Calculated properties

formula  symmetry  theory  G-modulus [GPa]  modulus of elasticity [GPa]
Hg3(AsO4)2  P21/c  DFT (r2SCAN)  20  53
Ti2AlGe3  Amm2, No. 38  DFT (r2SCAN)  88  213